DFT results

Calculations on a neutral Cu vacancy (site 3 of 3) in Al$_6$Cu$_3$Ru [#156] (supercell of 30 atoms) with PBEsol yield a density of states N(E) averaged over approximately E$_F$ ± 0.4 eV of 0.256 states/eV per atom. With PBEsol, we obtain for Sb substituting for Mo in TaWMoN3 [P3] (1 in 6) a density of states N(E) averaged over approximately E$_F$ ± 0.4 eV of 0.532 states/eV per atom. With HISS, we obtain for GaIn$_4$P$_2$As$_3$(100) surface [#5] (4.7 Å thick film) a calculated E$_{gap}$ of 0.0 eV. Calculations on Ga15Al9Se12P2S10 [Cm] (close pair) with M06-SX yield a calculated max. energy gap near E$_F$ of 1.551 eV and a calculated energy separation between the highest filled and lowest empty states of 1.551 eV. Calculations on a Sn substitutional on Al (next to 3 Ag, 6 Al and 3 Cu) in Al$_4$CuAg$_2$ [#160] (1 out of 16) with r2SCAN yield a substitutional energy of 0.8 eV. With r2SCAN, we obtain for Pb2CdSSe2 [Imm2] a unit cell dimension a of 4.169 angstrom, a unit-cell edge length b of 6.017 angstrom and a lattice parameter c of 12.59 angstrom. With mBEEF, we obtain for a (11-20) film of SrAu2AgAl2 (about 9 Å thick, with Mg for the outermost Ag) a WF of 4.0 eV. With r2SCAN, we obtain for a Cd substitutional on Ag (site 2 of 2) in Ag$_3$AsS$_4$ [#31] (1 out of 12) a unit cell dimension a of 7.864 angstrom, a unit-cell edge length b of 6.938 angstrom, a lattice parameter c of 6.606 angstrom, a doped-site bond distance d$_{avg}$, averaged over the 4 nearest neighbours of 2.566 angstrom and a lattice volume change on a per-atom basis of -0.378 %.